First-principles data

NiAs-type molybdenum mononitride(10-11) slab, outermost layer a half-occupied layer of Mo, subsurface N / r2SCAN / isotropic surface stress f (tensile positive): 2.3 N/m
Na3Ca3InP4 (space group P63mc), (10-10) surface, ending in Ca over 2 Na, from the bulk band edges / r2SCAN / VBM depth below vacuum: 2.57 eV
magnesium pyrovanadate(010) slab (space group P-1), outermost layer O, subsurface O, O and Mg2V / r2SCAN / isotropic surface stress f (tensile positive): 1.1 N/m
VCoGe(001) slab (space group Pnma), outermost layer Co, subsurface Co / r2SCAN / WF: 4.45 eV
potassium permanganate(001) slab (space group Pnma), outermost layer O, subsurface O and K, from the bulk band edges / r2SCAN / VBM depth below vacuum: 7.84 eV
Sr3Ga2P4 (space group C2/c), P_Ga / r2SCAN with HSE06 band edges (remark: further charges may be stable) / free-to-bound emission linewidth at 300 K (electron capture in charge state +2): 0.37 eV
La2MgVO6 (space group R-3), (11-20) surface, ending in O over O and O / r2SCAN+U / V magnetic moment (topmost sites, within atomic spheres): 0.73 μB
NaEu(C2O4)(SO3)·3H2O (space group P-1), (001) surface, ending in C over OH / r2SCAN+rVV10 / shift of the outer C atoms toward the vacuum, relative to the slab midplane: 0.20 angstrom